Calculations on tetragonal MgPt2Sb2Ti (I-42d) with DFT (r2SCAN) yield a number of electrons in occupied 5p states per Sb atom of 3.8 and an occupied Sb 5p band centre relative to the VBM of -3.89 eV.
With DFT (r2SCAN), we obtain for cubic CoInNiSc (F-43m) an ε_1 at 633 nm of 2.9 and an Im(ε) at 633 nm of 18.
Calculations on beta-lithium metagallate with DFT (r2SCAN) yield an avg. Bader charge (Li) of 0.90 e, an avg. Bader charge (Ga) of 1.91 e and an avg. Bader charge (O) of -1.40 e.
With r²SCAN+rVV10, we obtain for monoclinic K2Pu2Se6U (C2/m) an electron effective mass m_n* (density of states) of 3.6 m_e, a conduction-band effective DOS at 300 K of 1.7e+20 per cm³, an energy separation to the next conduction band of the same spin of 0.04 eV, a separation between the spin-up and spin-down conduction band minima of 1.05 eV, a hole effective mass m_p* of 1.4 m_e and a hole density-of-states effective mass of 2.3 m_e.
With r²SCAN+rVV10, we obtain for monoclinic C11H14O8 (P2_1) an E(VB) − E(VB−1) of 0.00 eV.
Calculations on YRu2Ga2B (P4/mmm) with DFT (r2SCAN) yield a perceptual lightness L* of 71, a CIE a* of 2, a CIELAB b* of 5 and a C* (CIELAB color) of 5.
Calculations on Sr3Pd4Zn4 (Immm) with DFT (r2SCAN) yield a perceptual lightness L* of 83, a CIE a* of -4, a CIELAB b* of 10 and a C* (CIELAB color) of 10.
Calculations on cubic CaTiF6 (calcium fluorotitanate) (Fm-3m) with DFT (r2SCAN) yield an effective mass of electrons of 7.80 m_e.
With DFT (r2SCAN), we obtain for monoclinic BiF6Rb2 (P2_1/c) a number of electrons in occupied 4p states per Rb atom of 6.0, an occupied Rb 4p band centre relative to the VBM of -8.81 eV, a number of electrons in occupied 6s states per Bi atom of 1.5, an occupied Bi 6s band centre relative to the VBM of -8.19 eV, a number of electrons in occupied 6p states per Bi atom of 0.9 and an occupied Bi 6p band centre relative to the VBM of -4.86 eV.
Calculations on BaSrCdSbP (Cmc21) with r²SCAN+rVV10 yield an average QTAIM atomic volume of Ba of 30.7 Å^3, an average QTAIM atomic volume of Sr of 20.2 Å^3, an average QTAIM atomic volume of Cd of 23.9 Å^3, an average QTAIM atomic volume of Sb of 46.5 Å^3 and an average QTAIM atomic volume of P of 37.1 Å^3.
Calculations on orthorhombic Cs2FeS4V (Fddd) with r²SCAN+rVV10 yield an electron effective mass along a of 0.65 m_e.
With DFT (r2SCAN), we obtain for monoclinic ordered W0.5Mo0.5 (P2_1/m) an orbital-resolved DOS at E_F for W 5d (eV⁻¹ per W atom) of 0.37 and an orbital-resolved DOS at E_F for Mo 4d (eV⁻¹ per Mo atom) of 0.43.
Calculations on orthorhombic HfGe2 (hafnium digermanide) (Fddd) with DFT (r2SCAN) yield an electronic density of states N(E_F) with SO coupling of 0.32 per eV per atom.
With r²SCAN+U, we obtain for tetragonal Cl4Cs2I2U (I4/mmm) an I quadrupolar coupling constant C_Q (absolute value) of 180 MHz, a max. NQR freq. (I) of 54.0 MHz, a zz component of the Cl electric-field-gradient tensor in its principal axis system of 2.13 ×10²¹ V/m², an asymmetry parameter of the electric field gradient at Cl of 0.41, a Cl quadrupolar coupling constant C_Q (absolute value) of 4.20 MHz and a max. NQR freq. (Cl) of 2.16 MHz.
With DFT (r2SCAN), we obtain for monoclinic CoPY2 (P2_1/m) a plasma energy of 1.17 eV, an RMS Fermi velocity of 1.82 ×10⁵ m/s, an interconnect figure of merit ρλ of 74.3 ×10⁻¹⁶ Ω m², a min. plasma freq. of 1.05 eV, a largest intraband plasma frequency of 1.34 eV and a product of resistivity and electron mean free path along the most favourable axis of 59.1 ×10⁻¹⁶ Ω m².
With DFT (r2SCAN), we obtain for FeNi6Ag (P4/mmm) an imaginary part of the interband dielectric function at 3 eV of 10 and an imaginary part of the interband dielectric function at 5 eV of 5.0.